DFT results

Task: estimate the PET-MAD-S 1.6 (machine-learned potential) result for wurtzite GaP in P63mc.
Answer: energy relative to the zinc blende structure 7.95 meV/atom